Computed values

crystal & symmetry & theory & remark & electron effective mass [m_e] \\
\hline
cubic perovskite yttrium monoaluminate & Pm$\bar{3}$m, cubic & PW91 & - & 0.47 \\
Pb2ZrSnO6 & I4/m & r2SCAN & - & 0.32 \\
Al3P2As & Cm & LDA & doubtful & 0.31 \\
NbVO$_5$ & Cm, monoclinic & PBEsol & - & 1.22 \\